Crystal  Space group  Case  Functional  Remark  Result
gaseous Ru(MeCp)2  -  10 Pa in 100 Pa of N2  unimolecular rate theory on r²SCAN-D4//PBE0-D3(BJ)  the same calculation in ωB97M-V missed its lab check on main-group rates  log10 of an upper bound on the total one-step unimolecular decomposition rate in s⁻¹ (100 °C) -33.6; log10 of an upper bound on the total one-step unimolecular decomposition rate in s⁻¹ (200 °C) -22.9; log10 of an upper bound on the total one-step unimolecular decomposition rate in s⁻¹ (300 °C) -16.0; log10 of an upper bound on the total one-step unimolecular decomposition rate in s⁻¹ (400 °C) -11.0; temperature at which an upper bound on the total one-step unimolecular decomposition rate reaches 0.01 s⁻¹ 715 °C
cubic gallium antimonide (GaSb)  F-43m  Ti substituting for Ga at the (110) antiphase boundary, charge +1, relative to its site in the bulk  HSE06 on r²SCAN geometries (VASP)  not checked against measurements  site energy (1.0 Å from the fault's middle, beside 1 Ga and 3 Sb) 0.325 eV; site energy (3.3 Å from the fault's middle, beside 4 Sb) -0.015 eV
gas-phase reaction MoF<sub>2</sub>Cl<sub>2</sub>⁻ → MoFCl<sub>2</sub>⁻ + F  -  -  ωB97M-V//ωB97X-D3(BJ)  not checked against measurements  dissociation energy at 0 K 5.10 eV
the gas-phase dissociative ionization e⁻ + BH(NHMe)2 → BH(NHMe)⁺ + NHMe + 2 e⁻  -  -  CCSD(T)//ωB97X-D3(BJ)  not checked against measurements  thermochemical threshold energy at 0 K 11.86 eV